Calculated properties

- AcAgSO6 (P312): MACE-MPA-0 (machine-learned potential) (remark: without LO-TO splitting) highest zone-center phonon 651 cm⁻¹
- ZrTeClI (R3m): r2SCAN+D3(BJ) computed band gap 0.92 eV
- Pb3Si2O7 (R-3c): PBEsol lowest optical phonon at the zone centre (negative if imaginary) 22.21 cm⁻¹
- Ir4Co5Ni (P4/mmm): r2SCAN magnetic moment 1.42 μB per atom
- CuCo3 (P-6m2): MACE-MPA-0 (machine-learned potential) lowest optical phonon at the zone centre (negative if imaginary) 86.39 cm⁻¹
- CdSnS (P21/m): HISS+SOC computed band gap 0.00 eV
- ScCrW4 (Cm), at a pressure of 6 GPa: mBEEF density of states within about 0.2 eV of the Fermi level 0.660 states/eV per atom
- InBi2S4 (Pbam): AM05 (remark: doubtful: it includes the strain energy of another functional's geometry) formation energy -0.34 eV per atom